compound & space group & case & theory & remark & result \\
\hline
La6SnBi & P4/mmm & - & HSEsol & - & DOS near E$_{F}$ (about ±0.4 eV) 1.031 states/eV per atom \\
Mn2CoSi & Pmmm & Ni substituting for Si, 1 in 8 & MACE-MPA-0 (machine-learned potential) & - & energy of substitution 1.7 eV \\
RbScTe$_{2}$ & R$\bar{3}$m & - & DFT (PBEsol) & - & volume 33 A^3/atom \\
Cu$_{4}$NiAgAl$_{6}$ & I4/mmm & - & revTPSS & doubtful: it includes the strain energy of another functional's geometry & energy relative to the composition-weighted average of Cu$_{2}$NiAl$_{3}$ and Cu$_{2}$AgAl$_{3}$ in their P4/mmm forms 33.46 meV atom⁻¹ \\